Simulation summary

We ran ωB97X-D3(BJ) on the vapor-phase conversion of RhF₆ and SiCl₄ into RhClF₅ and SiCl₃F by exchange of ligands and found that its d(Rh-F) for the reacting bond of reactant 1 is 1.81 Å, its Mayer bond order of the reacting Rh-F bond in the first reactant is 0.90, its Hirshfeld charge of Rh in the first reactant is 1.05 e, its bond distance d(Si–Cl) (reactant 2, reacting bond) is 2.02 Å, its Mayer bond order of the reacting Si-Cl bond in the second reactant is 1.25 and its Hirshfeld charge on Si in the second reactant is 0.34 e.